DFT results

Task: estimate the GGA-PBEsol result for the F-decorated Σ5(001) twist GB in fcc-Ir (boundary loaded with 1.35 solute atoms per nm²) (remark: the same calculation in r2SCAN missed its lab check).
Answer: segregation energy from its most stable site in bulk Ir (negative if bound) (most stable site) -1.52 eV